DFT results

When an unsupported Ø 0.99 nm nanowire with [10-10] axial orientation, made of Cu-Al compound Cu2Al3 (P-3m1, #164) (Al22Cu16 per period, 38 atoms in total) is calculated with PBEsol on rescaled r2SCAN geometries (remark: not checked against measurements; run without spin, though it may be magnetic), the energy per atom relative to the bulk crystal at 0 K (excess atoms referenced to Cu metal) is 0.554 eV/atom and the surface energy per nominal area at 0 K (excess atoms referenced to Cu metal) is 1.52 J/m^2. We ran r²SCAN on an unsupported 2.94-nm-thick nanosheet with (0001) faces, made of Ta2N (tantalum nitride) (P-3m1, #164) (18-atomic-layer slab, Ta-terminated on both sides, unrelaxed spacing of 1.26 Å to the subsurface N layer) (remark: not checked against measurements) and found that its energy ΔE above the bulk crystalline phase (T = 0 K) is 0.177 eV/atom and its surface excess energy based on nominal area at 0 K is 3.11 J/m^2. We ran PBEsol on rescaled r2SCAN geometries on an unsupported Ø 2.3 nm nanowire with [110] axial orientation, made of Au (Fm-3m, #225) (69 atoms per unit cell) (remark: not checked against measurements) and found that its energy ΔE above the bulk crystalline phase (T = 0 K) is 0.208 eV/atom and its surface excess energy based on nominal area at 0 K is 1.11 J/m^2. When an unsupported 0.94-nm-thick nanosheet with (112) faces, made of Al-Hf compound Al3Hf (I4/mmm, #139) (D0₂₂ structure, 4 atomic layers) is calculated with PBEsol on rescaled r2SCAN geometries (remark: not checked against measurements), the energy ΔE above the bulk crystalline phase (T = 0 K) is 0.379 eV/atom and the surface excess energy based on nominal area at 0 K is 1.68 J/m^2. We ran GGA-PBEsol on an unsupported 1.2-nm-thick nanosheet with (111) faces, made of Ni (Fm-3m, #225) (6-layer slab) (remark: not checked against measurements) and found that its energy ΔE above the bulk crystalline phase (T = 0 K) is 0.248 eV/atom and its surface excess energy based on nominal area at 0 K is 2.30 J/m^2. When an unsupported Ø 0.58 nm nanowire with [10-10] axial orientation, made of NbSi2 (niobium silicide) (P6222, #180) (Nb5Si10 per period, 15 atoms in total) is calculated with PBEsol on rescaled r2SCAN geometries (remark: not checked against measurements; partly reconstructed from the ideal cut), the energy ΔE above the bulk crystalline phase (T = 0 K) is 1.432 eV/atom and the surface excess energy based on nominal area at 0 K is 2.29 J/m^2. We ran RPBE on rescaled r2SCAN geometries on an unsupported 1.32-nm-thick nanosheet with (101) faces, made of Pt2Si (platinum silicide) (I4/mmm, #139) (12-atomic-layer slab, Pt-terminated on both sides, unrelaxed spacing of 0.82 Å to the subsurface Si layer) (remark: not checked against measurements) and found that its energy ΔE above the bulk crystalline phase (T = 0 K) is 0.158 eV/atom and its surface excess energy based on nominal area at 0 K is 1.05 J/m^2. We ran RPBE on rescaled r2SCAN geometries on a free-standing 1.46 nm thick (110) film of PtAl2 (Fm-3m) (7 atomic layers) (remark: not checked against measurements) and found that its energy ΔE above the bulk crystalline phase (T = 0 K) is 0.182 eV/atom and its surface excess energy based on nominal area at 0 K is 1.21 J/m^2. We ran RPBE on rescaled r2SCAN geometries on an unsupported Ø 0.76 nm nanowire with [100] axial orientation, made of Cu-Al compound Cu3Al (Pmmn, #59) (with a the shorter of a and b, 16 atoms per period, composition Al4Cu12) (remark: not checked against measurements) and found that its energy ΔE above the bulk crystalline phase (T = 0 K) is 0.546 eV/atom and its surface excess energy based on nominal area at 0 K is 1.33 J/m^2. We ran r²SCAN on an unsupported 1.09-nm-thick nanosheet with (0001) faces, made of TaSi2 (tantalum silicide) (P6222, #180) (5-layer slab) (remark: not checked against measurements) and found that its energy ΔE above the bulk crystalline phase (T = 0 K) is 0.413 eV/atom and its surface excess energy based on nominal area at 0 K is 2.51 J/m^2. We ran r²SCAN on a free-standing 0.47 nm diameter [100] nanowire of ScAl (Pm-3m) (3 atoms per repeat, as Al2Sc) (remark: not checked against measurements; the relaxation wasn't fully converged; magnetic here, unlike the bulk, perhaps spuriously) and found that its energy per atom relative to the bulk crystal at 0 K (excess atoms referenced to Al metal) is 1.688 eV/atom and its surface energy per nominal area at 0 K (excess atoms referenced to Al metal) is 1.64 J/m^2. We ran RPBE on rescaled r2SCAN geometries on an unsupported 1.78-nm-thick nanosheet with (001) faces, made of TiSi2 (titanium silicide) (Cmcm, #63) (10-layer slab) (remark: not checked against measurements) and found that its energy ΔE above the bulk crystalline phase (T = 0 K) is 0.141 eV/atom and its surface excess energy based on nominal area at 0 K is 1.39 J/m^2. We ran RPBE on rescaled r2SCAN geometries on an unsupported 0.84-nm-thick nanosheet with (100) faces, made of PdSi (palladium silicide) (Pnma, #62) (12-atomic-layer slab, Si-terminated on both sides, unrelaxed spacing of 0.97 Å to the subsurface Pd layer) (remark: not checked against measurements) and found that its energy ΔE above the bulk crystalline phase (T = 0 K) is 0.289 eV/atom and its surface excess energy based on nominal area at 0 K is 1.28 J/m^2. When an unsupported 0.66-nm-thick nanosheet with (101) faces, made of Ru-Al compound Ru2Al3 (I4/mmm, #139) (11 atomic layers, symmetric Al termination, as-cut d_12 = 0.58 Å to the subsurface Al layer) is calculated with RPBE on rescaled r2SCAN geometries (remark: not checked against measurements), the energy per atom relative to the bulk crystal at 0 K (excess atoms referenced to Al metal) is 0.396 eV/atom and the surface energy per nominal area at 0 K (excess atoms referenced to Al metal) is 1.52 J/m^2.